Computed values

RuSi [Pm-3m], W on Ru's site; PBEsol + defect scattering theory (remark: not checked against measurements; may not be converged with the cell's size); dilute-limit defect resistivity per at.% 5.76 μΩ cm per at.%
Ru [P6_3/mmc], substitutional Al; PBEsol + defect scattering theory; orientationally averaged specific residual resistivity (dilute limit) 7.09 μΩ cm per at.%
PdAl [P2_13], Al-on-Pd antisite defect; RPBE + defect scattering theory (remark: not checked against measurements); dilute-limit defect resistivity per at.% 13.3 μΩ cm per at.%
Al5W [P6322], interstitial C; LAK + defect scattering theory (remark: not checked against measurements; only the initial slope, as a whole at.% may add far less); orientationally averaged specific residual resistivity (dilute limit) 60.3 μΩ cm per at.%
Ag [Fm-3m], P on Ag's site; r²SCAN + defect scattering theory; dilute-limit defect resistivity per at.% 8.70 μΩ cm per at.%
NiAl [Pm-3m], Ar dopant on an Al site; LAK + defect scattering theory (remark: not checked against measurements); dilute-limit defect resistivity per at.% 11.9 μΩ cm per at.%
Al3Ti [I4/mmm], Al monovacancy, 4d Wyckoff site of Al, TiAl3 structure type, Pearson symbol tI8; PBEsol + defect scattering theory (remark: not checked against measurements); orientationally averaged specific residual resistivity (dilute limit) 19.1 μΩ cm per at.%
RuAl [Pm-3m], Ir dopant on a Ru site; PBEsol + defect scattering theory (remark: not checked against measurements; spin-orbit coupling would change it); dilute-limit defect resistivity per at.% 0.340 μΩ cm per at.%